[r2SCAN+rVV10] pristine α-Al2O3(0001), etch step *AlF + HF(g) → *AlF-F + H (on 1 O) (HF splitting its H-F bond; once the site has reacted with 1 HF), 1.37 nm² cell: length of the new Al-F bond in the product = 1.73 Å
[r2SCAN+rVV10] AlN(0001) surface with three quarters of its outermost Al atoms capped by NH2 and the remainder by NH3, etch step *Al + *NH2 + HF(g) + H2O(g) → *Al-F + H2O(g) + NH3(g) (HF turning NH2 into NH3, with H2O as the proton's relay), 1.00 nm² cell (remark: the polar slab has an unscreened field): length of the new Al-F bond in the product = 1.72 Å